Simulation summary

[RPBE + transition-state theory with r2SCAN vibrations] Al8Mo3 in C2/m, 0.2 at% Mo above stoichiometry, axes chosen so that β = 101° (remark: the same calculation in r2SCAN missed its lab check on diffusion in compounds; a lower path may exist): Arrhenius activation energy at 300 °C of the net-transport (not tracer) diffusivity of Mo (along a) = 2.63 eV, log10 of the net-transport (not tracer) diffusivity of Mo in cm²/s at 100 °C (along a) = -38.7, log10 of the net-transport (not tracer) diffusivity of Mo in cm²/s at 300 °C (along a) = -26.3, log10 of the net-transport (not tracer) diffusivity of Mo in cm²/s at 400 °C (along a) = -22.9
[PBEsol + transition-state theory with r2SCAN vibrations] Al5Mo in R-3c, Al excess of 0.2 at.% (remark: the same calculation in r2SCAN missed its lab check on diffusion in compounds; a lower path may exist): Arrhenius activation energy at 300 °C of the net-transport (not tracer) diffusivity of Mo (in the basal plane) = 4.12 eV, log10 of the net-transport (not tracer) diffusivity of Mo in cm²/s at 100 °C (in the basal plane) = -58.5, log10 of the net-transport (not tracer) diffusivity of Mo in cm²/s at 300 °C (in the basal plane) = -39.0, log10 of the net-transport (not tracer) diffusivity of Mo in cm²/s at 400 °C (in the basal plane) = -33.7
[r2SCAN + transition-state theory with r2SCAN vibrations] Mo3Al in Pm-3n, Al excess of 0.2 at.% (remark: this method missed its lab check on diffusion in compounds; a lower path may exist): Arrhenius activation energy at 300 °C of the net-transport (not tracer) diffusivity of Mo = 4.44 eV, log10 of the net-transport (not tracer) diffusivity of Mo in cm²/s at 100 °C = -61.7, log10 of the net-transport (not tracer) diffusivity of Mo in cm²/s at 300 °C = -40.7, log10 of the net-transport (not tracer) diffusivity of Mo in cm²/s at 400 °C = -34.9, prefactor of the net-transport (not tracer) diffusivity of Mo = 0.02 cm²/s, activation volume of the net-transport (not tracer) diffusivity of Mo = 0.65 atomic volumes
[PBEsol + transition-state theory with r2SCAN vibrations] Mo5Si3 in I4/mcm, Mo excess of 0.2 at.% (remark: the same calculation in r2SCAN missed its lab check on diffusion in compounds; a lower path may exist): Arrhenius activation energy at 300 °C of the net-transport (not tracer) diffusivity of Mo (in the basal plane) = 4.98 eV, log10 of the net-transport (not tracer) diffusivity of Mo in cm²/s at 100 °C (in the basal plane) = -69.8, log10 of the net-transport (not tracer) diffusivity of Mo in cm²/s at 300 °C (in the basal plane) = -46.7, log10 of the net-transport (not tracer) diffusivity of Mo in cm²/s at 400 °C (in the basal plane) = -40.1